First-principles data

According to PBEsol on HSE06 geometries, interstitial H (charge -1; 0.1 Å into the Si from the interface; nearest its centre are H at 0.0 Å, Si at 1.5 Å and O at 2.3 Å) in a stack of SiO₂-covered Si(110) (remark: atoms' shifts narrowly missed their lab check; one small model of the interface) has a change in Si 2p binding energy on introducing the defect (initial-state model, single atom, higher in value of 2 kinds of site 3.1 Å from the defect centre) of -0.26 eV, an initial-state O 1s BE with the defect minus that without it, for one atom 3.3 Å from the defect center of -0.24 eV, a defect-induced Si 2p XPS binding energy shift in the initial-state approximation for the one atom of the lower-valued of 2 types located 3.4 Å from the center of the defect of -0.62 eV, a change in Si 2p binding energy on introducing the defect (initial-state model, single atom, higher in value of 2 kinds of site 3.4 Å from the defect centre) of -0.23 eV, a defect-induced O 1s XPS binding energy shift in the initial-state approximation for the one atom of the lower-valued of 2 types located 3.4 Å from the center of the defect of -0.34 eV and a change in O 1s binding energy on introducing the defect (initial-state model, single atom, higher in value of 2 kinds of site 3.4 Å from the defect centre) of -0.25 eV.